Computed values

An O_i center in gamma-indium(II) selenide was studied in hybrid DFT (HSE06), where its distance from the O atom to its nearest neighbour, In (charge 0) equals 2.00 Å.
An O_P center in In4AsP3 [P-43m, no. 215] (atomically ordered alloy) was studied in DD-RSH-CAM, where its distance from the O atom to its nearest neighbour, In (charge 0) equals 2.28 Å, its displacement of the O atom from the lattice site (charge 0) equals 0.00 Å, its distance from the O atom to its nearest neighbour, In (charge -1) equals 2.08 Å and its displacement of the O atom from the lattice site (charge -1) equals 0.61 Å.